* Ru [P63/mmc], ordered alloy with Re on 1 of 16 Ru sites, neutral Ru15Re cell of symmetry P-6m2, in tension along [0001], other stresses relaxed: RPBE true tensile stress (at 1% tensile strain) 5.18 GPa, true tensile stress (at 2.5% tensile strain) 12.5 GPa, true tensile stress (at 5% tensile strain) 23.4 GPa, true tensile stress (at 7.5% tensile strain) 32.5 GPa, true tensile stress (at 8.8% tensile strain) 36.2 GPa, true tensile stress (at 10% tensile strain) 39.6 GPa
* amorphous In-Ga oxide (In:Ga = 1:2), O atom (bonded to 3 Ga; 3.82 Å from the defect) at interstitial H (charge +1; as a hydroxyl; nearest metals Ga at 2.4 Å, Ga at 2.4 Å, Ga at 3.0 Å, Ga at 3.1 Å and In at 3.4 Å): r2SCAN (remark: not checked against measurements; a learned potential made the glass; without the cell's charged background, about 0.2 eV higher per unit of positive charge; with the core hole its sign may differ) initial-state O 1s binding-energy shift (relative to its element's mean in the defect-free film) 0.34 eV, initial-state O 1s binding-energy shift (relative to the same atom without the defect) 0.11 eV